## single oxygen vacancy with an added SH unit near the amorphous Al2O3/amorphous InGaZnO4 heterointerface, 0.2 Å into the amorphous InGaZnO4 from interface 1
HSE06 hybrid DFT results
remark: one site in one model; the passivant doesn't stay bonded at the defect; its depth differs with its charge; this method missed its lab check
isotropic S-33 hyperfine coupling of the atom with the most spin (charge state +4): 30.3 MHz